According to r²SCAN, LuAgS2 in C2 has a hole effective mass (harmonic mean over directions) of 0.634 mₑ. At the LDA level, Rb3Na2I5 in Immm shows a hole effective mass (harmonic mean over directions) of 0.853 mₑ. At the r²SCAN level, Mg2ZnSTe2 in Imm2 (remark: doubtful) shows a hole effective mass (harmonic mean over directions) of 0.441 mₑ. At the LDA level, In2AlGaO6 in Cm (remark: doubtful) shows a hole effective mass (harmonic mean over directions) of 1.554 mₑ. According to PBEsol+D3, BaTeI in Immm (remark: doubtful) has a hole effective mass (harmonic mean over directions) of 1.300 mₑ. At the r²SCAN+D3(BJ) level, Ba2MgS2Br2 in I4/mmm shows a hole effective mass (harmonic mean over directions) of 0.809 mₑ. At the GAM level, Ba2YSbO6 in R-3 (remark: doubtful) shows a hole effective mass (harmonic mean over directions) of 1.443 mₑ. According to LDA, LiBC4As4 in P-43m has a hole effective mass (harmonic mean over directions) of 2.314 mₑ. At the r²SCAN+D3(BJ)-ATM level, K2ScF5 in P4/mmm (remark: doubtful) shows a hole effective mass (harmonic mean over directions) of 4.103 mₑ. At the r²SCAN+D3(BJ) level, HfZrSnS6 in P312 shows a hole effective mass (harmonic mean over directions) of 0.863 mₑ. According to MGGAC, Al5As4Sb in I-4 has a hole effective mass (harmonic mean over directions) of 0.328 mₑ. According to LDA, ZnCN2 in R-3m (remark: doubtful) has a hole effective mass (harmonic mean over directions) of 0.895 mₑ. According to MS1, BaSnS3 in R-3c has a hole effective mass (harmonic mean over directions) of 0.806 mₑ. According to rev-vdW-DF2, AgC2N3 in Cmcm (remark: doubtful) has a hole effective mass (harmonic mean over directions) of 1.347 mₑ. At the HISS level, KMg2Cd2Bi3 in R-3m (remark: doubtful: the gap is so narrow that the bands may be inverted) shows a hole effective mass (harmonic mean over directions) of 0.044 mₑ. At the LDA level, ScBiO4 in Cmmm (remark: doubtful: the gap is so narrow that the bands may be inverted) shows a hole effective mass (harmonic mean over directions) of 1.566 mₑ. According to GGA-PBEsol, GaAl2BAs4 in Pmm2 has a hole effective mass (harmonic mean over directions) of 0.177 mₑ, a VRH shear modulus G of 49.26 GPa, a Young's modulus E in the Hill approximation of 122.8 GPa, a polycrystalline Poisson's ratio ν (Hill average) of 0.246 and a hardness (Vickers, empirical estimate) of 7.438 GPa. According to GGA-PBEsol, Ba2Ag2SeTeH2 in P4mm (remark: doubtful) has a hole effective mass (harmonic mean over directions) of 0.706 mₑ. According to SCAN, MgAgInTe3 in Cm (remark: doubtful) has a hole effective mass (harmonic mean over directions) of 0.616 mₑ. At the HLE16 level, YTl2BiS4 in P2/m shows a hole effective mass (harmonic mean over directions) of 0.588 mₑ. According to r²SCAN, Mg2Zn3STe4 in R3m has a hole effective mass (harmonic mean over directions) of 0.321 mₑ. At the HLE17 level, BaHfSb2O8 in C2/m (remark: doubtful) shows a hole effective mass (harmonic mean over directions) of 4.422 mₑ. According to GGA-PBEsol, Mg2LaBiO6 in R-3 has a hole effective mass (harmonic mean over directions) of 1.932 mₑ, a VRH shear modulus G of 64.93 GPa, a Young's modulus E in the Hill approximation of 166.2 GPa, an elastic tensor component C11 of 222.3 GPa and an elastic tensor component C12 of 91.30 GPa. According to GGA-PBEsol, Li2CdSnTe2Se2 in Fmm2 (remark: doubtful) has a hole effective mass (harmonic mean over directions) of 0.309 mₑ. At the r²SCAN level, RbSr2TlI6 in R3 shows a hole effective mass (harmonic mean over directions) of 2.140 mₑ and a maximum zone-centre vibrational frequency of the computational cell of 121.6 cm^-1. According to r²SCAN, CsKPdI4 in Pmmm (remark: doubtful) has a hole effective mass (harmonic mean over directions) of 0.907 mₑ. According to r²SCAN, Ba2SrMg6N6 in P-31m has a hole effective mass (harmonic mean over directions) of 0.527 mₑ, a maximum zone-centre vibrational frequency of the computational cell of 511.4 cm^-1 and a mixing energy relative to SrMg2N2 and BaMg2N2 in the P-3m1 structure of 10.62 meV/atom. At the r²SCAN+D3(BJ)-ATM level, Bi2InSbSe6 in Pm shows a hole effective mass (harmonic mean over directions) of 0.682 mₑ and a mixing energy relative to BiSbSe3 and BiInSe3 in the P21/m structure of 7.366 meV/atom. According to r²SCAN, Ba2CrVSO5 in I4mm (remark: not the ground state) has a hole effective mass (harmonic mean over directions) of 0.534 mₑ and a highest spin magnetic moment among all atomic sites of 2.591 μ_B. At the GGA-PBEsol level, AlGaSe3 in Cc shows a hole effective mass (harmonic mean over directions) of 0.455 mₑ, a VRH shear modulus G of 14.82 GPa, a Young's modulus E in the Hill approximation of 37.24 GPa, a maximum zone-centre vibrational frequency of the computational cell of 420.6 cm^-1, a mixing energy relative to Ga2Se3 and Al2Se3 in the I41md structure of 2.245 meV/atom and a polycrystalline Poisson's ratio ν (Hill average) of 0.256. According to LDA, BaPH in R3m has a hole effective mass (harmonic mean over directions) of 0.293 mₑ. At the WC level, ScInS2 in R-3m shows a hole effective mass (harmonic mean over directions) of 0.275 mₑ.